DFT results

dissociative electron ionisation of an isolated TaCl3(NH2) molecule into TaCl2(NH2)⁺, atomic chlorine and 2 outgoing electrons was studied in PBE0-D3(BJ)//ωB97X-D3(BJ) (remark: not checked against measurements), where its thermochemical threshold energy at 0 K equals 11.37 eV.